Relaxed structures from a DFT study of the gas-phase ligand exchange Nb(CH3O)5 + SiH3N(CH3)2 → Nb(N(CH3)2)(CH3O)4 + SiH3OCH3

They can include metastable forms and fragments. Learned potentials proposed many of the starting structures.

A free molecule (6 C, 18 H, 1 N, 1 Nb and 4 O atoms, singlet), relaxed in ωB97X-D3(BJ):
30
pbc="F F F"
Nb 0.06 -0.128 -0.043
C -1.3 2.571 -0.361
H -1.212 2.241 -1.404
H -2.368 2.754 -0.139
H -0.765 3.533 -0.25
N -0.751 1.568 0.543
C -0.877 1.979 1.935
H -1.94 2.123 2.206
H -0.355 2.939 2.107
H -0.446 1.223 2.602
C -1.965 -2.081 -1.289
H -1.81 -1.496 -2.212
H -3.028 -2.003 -1
H -1.743 -3.142 -1.5
O -1.146 -1.616 -0.248
C 0.274 -1.989 2.462
H 1.244 -2.512 2.519
H -0.045 -1.737 3.489
H -0.473 -2.663 2.008
O 0.384 -0.821 1.697
C 0.627 0.113 -3.111
H 0.411 0.991 -3.743
H 0.342 -0.796 -3.67
H 1.71 0.08 -2.898
O -0.088 0.201 -1.91
C 3.089 -0.274 0.474
H 3.745 -1.056 0.05
H 3.667 0.665 0.533
H 2.799 -0.571 1.497
O 1.962 -0.096 -0.344

An intermediate (7 C, 24 H, 1 N, 1 Nb, 5 O and 1 Si atoms, singlet), relaxed in ωB97X-D3(BJ):
39
pbc="F F F"
Nb -0.746 -0.355 0.227
C -3.215 1.276 1.099
H -2.662 1.495 2.029
H -3.477 2.224 0.598
H -4.148 0.746 1.351
O -2.435 0.477 0.245
C -0.12 -1.639 -2.586
H 0.967 -1.557 -2.415
H -0.359 -1.168 -3.556
H -0.391 -2.707 -2.649
O -0.829 -1.011 -1.556
C 0.614 0.085 2.966
H 0.396 0.705 3.852
H 1.614 0.354 2.582
H 0.632 -0.976 3.276
O -0.363 0.285 1.985
C 2.22 -1.571 0.407
H 1.733 -2.243 1.129
H 2.531 -2.157 -0.477
H 3.125 -1.143 0.874
O 1.339 -0.537 0.036
C -0.994 -3.397 0.324
H 0.004 -3.746 0
H -1.659 -3.381 -0.556
H -1.392 -4.121 1.055
O -0.908 -2.127 0.919
C 0.076 2.702 0.275
H -0.988 2.958 0.383
H 0.479 2.47 1.268
H 0.613 3.571 -0.14
N 0.224 1.536 -0.621
C -0.308 1.908 -1.947
H 0.183 2.826 -2.313
H -0.131 1.102 -2.669
H -1.394 2.078 -1.877
Si 2.019 1.101 -0.746
H 2.895 1.198 0.46
H 2.357 2.466 -1.342
H 2.498 0.269 -1.89

An intermediate (7 C, 24 H, 1 N, 1 Nb, 5 O and 1 Si atoms, singlet), relaxed in ωB97X-D3(BJ):
39
pbc="F F F"
Nb 0.194 -0.524 -0.372
C -2.9 -1.012 -0.391
H -2.906 -1.421 -1.413
H -3.856 -0.49 -0.213
H -2.807 -1.843 0.328
O -1.837 -0.097 -0.241
C 0.319 -1.777 2.646
H 1.259 -1.41 3.096
H -0.524 -1.451 3.279
H 0.345 -2.881 2.638
O 0.158 -1.294 1.349
C 3.04 -0.727 0.736
H 2.97 -0.121 1.657
H 4.059 -0.613 0.329
H 2.89 -1.786 1.008
O 2.102 -0.307 -0.219
C 1.351 0.983 -2.851
H 1.072 2.025 -3.087
H 2.334 0.976 -2.348
H 1.435 0.426 -3.801
O 0.387 0.394 -2.027
C -0.413 -2.552 -2.58
H 0.357 -3.27 -2.911
H -1.397 -3.047 -2.648
H -0.402 -1.679 -3.255
O -0.157 -2.164 -1.254
C -0.261 2.629 -0.303
H -0.627 3.536 0.211
H -0.914 2.403 -1.154
H 0.755 2.823 -0.68
N -0.24 1.486 0.632
C 0.684 1.791 1.736
H 0.67 0.977 2.473
H 0.392 2.724 2.245
H 1.706 1.897 1.342
Si -1.976 1.22 1.212
H -1.882 2.348 2.234
H -2.229 0.084 2.142
H -3.15 1.744 0.454
